{"compound": "CuAu-ordered GaInP2", "space_group": "P-4m2", "method": "DFT (PBE)", "hole mass (harmonic mean over directions) [m_e]": 0.145}